Be₇FeMn₄ (P-3m1) was studied in HSE06, where its calculated VBM–CBM gap equals 0.00 eV.
Within HSE06, PtPbF₆ (R-3m) is found to have a calculated VBM–CBM gap of 3.85 eV.
dirubidium peroxide (Immm) was studied in DD-RSH-CAM with spin-orbit coupling, where its calculated VBM–CBM gap equals 6.05 eV.
Pt₂LuSi₂ (Cmme) was studied in r2SCAN, where its calculated VBM–CBM gap equals 0.00 eV.
Within r2SCAN, RbCs₃Te₂ (Pmc2₁) is found to have a calculated VBM–CBM gap of 2.32 eV.
Zr2Cu8Be9 (R-3m) was studied in PBE, where its calculated VBM–CBM gap equals 0.00 eV.
Within HSE06, NaIrS2 (R-3m) is found to have a calculated VBM–CBM gap of 2.17 eV.
Within PBE, Gd₂NCl₃ (Ibam) is found to have a calculated VBM–CBM gap of 2.42 eV.
SnKCsI₆ (P3) was studied in HSE06, where its calculated VBM–CBM gap equals 1.16 eV.
Mg₂K₃F₇ (I4/mmm) was studied in PBE0, where its calculated VBM–CBM gap equals 9.64 eV.
Within HSEsol, ZnLiRbS₂ (I-4m2) is found to have a calculated VBM–CBM gap of 3.69 eV.
AcYO₂Cl₂ (Pmma) was studied in HSE06, where its calculated VBM–CBM gap equals 6.23 eV.
Lu2Hf4O11 (Cm) was studied in DD-r2SCANH with spin-orbit coupling, where its calculated VBM–CBM gap equals 6.13 eV.
Within r2SCAN, AgSrAs (P-6m2) is found to have a calculated VBM–CBM gap of 0.00 eV.
AgSiAsS4 (P21) was studied in HSE06, where its calculated VBM–CBM gap equals 2.85 eV.
KRbO (P-43m) was studied in r2SCAN, where its calculated VBM–CBM gap equals 2.01 eV.